| crystal | symmetry | system | method | result |
|---|---|---|---|---|
| SiGe2N4 | P2_1/m, monoclinic | (001) plane strained biaxially by +1.5%, remaining dimensions unchanged | PET-OMAD-S (machine-learned potential) | E(ε) − E(0) 7.580 meV atom⁻¹; half-trace of the in-plane stress tensor (compression negative) 6.696 GPa |
| CdHg2Te3 | C2 | +3% uniaxial strain along [100], other dimensions held | MACE-MPA-0 (machine-learned potential) | E(ε) − E(0) 3.714 meV atom⁻¹; stress along the uniaxial loading direction (positive for tension) 1.147 GPa |
| MnCoNi6 | C2/m | +0.5% biaxial strain in the (001) plane | MEAM (force field) | E(ε) − E(0) 0.492 meV atom⁻¹; half-trace of the in-plane stress tensor (compression negative) 1.406 GPa |
| ordered In0.4Ga0.4Al0.2As | R3m, rhombohedral | (0001) plane strained biaxially by +3%, remaining dimensions unchanged | DFT (PBEsol) | E(ε) − E(0) 19.30 meV atom⁻¹; half-trace of the in-plane stress tensor (compression negative) 3.935 GPa |